{"compound": "interstitial C near the SiO2/4H-SiC interfaces on both polar faces (model 3)", "system": "1.9 Å deep on the 4H-SiC side of interface 1, Si-face 4H-SiC(0001)/SiO2, 1 C + 2 Si bonds at q = +2, 4 Si bonds at q = -2", "method": "HSE06", "remark": "one site in one model; the defect moves or rebonds away from this site; its depth differs with its charge; this method missed its lab check", "ε(+1/0) − E_VBM, 4H-SiC [eV]": 1.18, "+1/0 defect level measured down from the conduction-band bottom of 4H-SiC [eV]": 1.96, "(+1/0) charge transition level above the VBM of amorphous SiO2 [eV]": 3.65, "(+1/0) charge transition level below the CBM of amorphous SiO2 [eV]": 3.82, "ε(0/-1) − E_VBM, 4H-SiC [eV]": 2.07, "0/-1 defect level measured down from the conduction-band bottom of 4H-SiC [eV]": 1.06}
{"compound": "non-crystalline In-Ga oxide of metal composition In:Ga = 2:1", "system": "O atom (bonded to 1 In and 2 Ga; 2.71 Å from the defect) at interstitial H (charge -1; as a hydroxyl; nearest metals In at 2.6 Å, In at 2.6 Å, In at 2.6 Å, Ga at 2.8 Å and In at 2.9 Å)", "method": "LAK on r2SCAN geometries", "remark": "such values missed their lab check; a learned potential made the glass; it may ionize in a larger cell; metals trap two of the electrons, and in HSE06 such forms are almost never as stable as charge +1", "NQCC C_Q for ¹⁷O [MHz]": 4.33}
{"compound": "gaseous ZnH(CF3)", "system": "name: hydrido(trifluoromethyl)zinc", "method": "binary-encounter-Bethe (BEB) theory on G0W0 levels//ωB97X-D3(BJ)", "remark": "not checked against measurements", "energy of the electron-impact ionisation cross-section maximum [eV]": 114}
{"compound": "amorphous Ga-Zn oxide (Ga:Zn = 1:5)", "system": "Zn atom (with a share of the trapped electrons; neighbours O at 1.99, 2.00 and 2.17 Å; nearest metal Ga at 2.44 Å; 1.78 Å from the defect) at an O vacancy holding one H (charge -1; as H on metal; the missing O was bonded to 1 Ga and 3 Zn; nearest metals Ga at 1.6 Å, Zn at 1.8 Å, Zn at 2.1 Å, Zn at 2.7 Å and Ga at 3.2 Å)", "method": "LAK on r2SCAN geometries", "remark": "such values missed their lab check; a learned potential made the glass; metals trap two of the electrons, and in HSE06 such forms are almost never as stable as charge +1; the sign means little, as η is near 1", "⁶⁷Zn NMR quadrupolar coupling parameter C_Q [MHz]": 25.7, "EFG tensor asymmetry": 0.93}
{"compound": "H-covered ZrN(100) at a coverage of 1.2 H atoms/nm², starting from the clean surface", "system": "cell area 0.84 nm²", "method": "rev-vdW-DF2//r2SCAN+rVV10", "electronic work function [eV]": 3.45, "shift in work function (ΔΦ) caused by the surface modification [eV]": 0.73}
{"compound": "hexagonal lanthanum oxide", "system": "zirconium–fluorine complex (Zr_La–F_O), charge +2, on the O site with 6 La at 2.73 Å, atom: O with 1 Zr at 2.17 Å, 4 La at 2.70 to 2.88 Å and 2 O at 2.76 to 2.80 Å, 2.2 Å from the defect", "method": "PBEsol ΔSCF on r2SCAN geometries", "remark": "such values missed their lab check", "oxygen 1s core-electron binding energy minus its value at the same site in the defect-free lattice [eV]": 0.47, "O 1s XPS chemical shift vs. the mean of all oxygen sites in the defect-free crystal [eV]": 0.21}
{"compound": "4H-SiC", "space_group": "P63mc", "system": "Si on C's site next to interstitial O, 4H polytype, charge +1, spin 1/2, on the quasi-cubic site of C, about C1 symmetry, nucleus: Si with 4 C at 1.87 to 1.89 Å, 4.63 Å from the atom with the most spin", "method": "PBEsol on HSE06 geometries", "remark": "this charge is never the stable one; the isotropic part lacks core polarization", "isotropic hyperfine interaction with the ²⁹Si nucleus [MHz]": -51.2, "²⁹Si dipolar hyperfine coupling T (A∥ = a_iso + 2T) [MHz]": -6.81}
{"compound": "ordered Hf0.5Zr0.5O2", "space_group": "Pc", "system": "oxygen–silicon complex (O_i–Si_Hf), polar orthorhombic phase, Hf and Zr in alternate (001) planes, charge -1, spin 1/2, about C1 symmetry, nucleus: O with 1 Si at 1.76 Å, 1 Hf at 2.18 Å and 1 Zr at 2.37 Å, 2.49 Å from the atom with the most spin", "method": "HSE06", "remark": "this charge is never the stable one", "integrated p spin density inside the atomic PAW sphere [electrons]": 0.031}
{"compound": "vacancy-compensated Sr-doped Pca2₁ ZrO2, Sr on 6.25% of cation sites and vacancies on 3.12% of O sites", "system": "+2% biaxially strained (001) film, disorder represented by a single Zr30Sr2O62 SQS, concerted polarization flip via Pbcm as the oxygens pass between cations from one side of their plane to the other", "method": "HSE06 on r2SCAN+rVV10 geometries", "calculated band gap (at the transition state) [eV]": 4.8}
{"compound": "GaAs(110) passivated with OH on Ga and H on As, one on each top-layer atom", "system": "reaction O-H* + ZnEt2 → O-ZnEt* + C2H6 (first ligand exchange), surface supercell of 1.35 nm²", "method": "ωB97M-V//r2SCAN+rVV10", "remark": "r2SCAN+rVV10 missed its lab check on barriers", "barrier height referenced to the adsorbed state [eV]": 0.92, "E_TS − E(separated reactants) [eV]": 0.04, "reverse barrier from the adsorbed products [eV]": 1.67, "ΔE‡_overall, largest rise from any state to a subsequent one, desorption step included [eV]": 0.92}
{"compound": "clean (0001) surface of ruthenium", "system": "surface Ru atom (bonded to 9 Ru, and to Ta of the adsorbate; level with the adsorbate-free surface's top heavy atom) beside intact adsorbed Ta(NtBu)(NEt2)3, θ = 0.63 nm⁻²", "method": "r2SCAN+rVV10", "smallest bond length d(Ru–Ru) [Å]": 2.58, "longest Ru-Ru bond distance [Å]": 2.86, "surface–adsorbate Ru–Ta bond length [Å]": 2.49}
{"compound": "titanium aluminide", "space_group": "P4/mmm", "system": "L10 ordering", "method": "r²SCAN", "titanium (Ti) Bader charge on the site next to 4 Ti and 8 Al [e]": 0.73, "aluminum (Al) Bader charge on the site next to 4 Al and 8 Ti [e]": -0.73}